First-principles data

According to r2SCAN+rVV10, AgPtTe4 (P-3m1) has a bulk elastic modulus of 74 GPa.